Computed values

Calculations on a single Au adatom at an A step (with a square microfacet) of Pt(111) with PBEsol yield a distance to the nearest Pt atom at the step's foot of 2.69 angstrom, a q_B at the foot of the step of -0.01 e and a magnitude of the Hirshfeld spin moment at the step's foot of 0.00 Bohr magnetons.